Simulation summary

Task: estimate the r2SCAN+rVV10 result for a surface Al atom (bonded to 6 Ru and 4 Al, and to 2 C and Co of the adsorbate; 0.2 Å below the adsorbate-free surface's top heavy atom) beside intact adsorbed dicobalt hexacarbonyl tert-butylacetylene on pristine RuAl (110) facet (adsorbed at a surface density of 1.00 × 10¹⁴ per cm²) (remark: partly dissociated, with a bond stretched by over 18%; at best metastable, as a reacted form is lower).
Answer: substrate–adsorbate bond distance d(Al–Co) 2.51 Å